- NbWTi4Si2C8 (space group Pm): r²SCAN W–neighbour distance averaged over the 4 closest atoms 2.000 Å, Nb–neighbour distance averaged over the 4 closest atoms 2.088 Å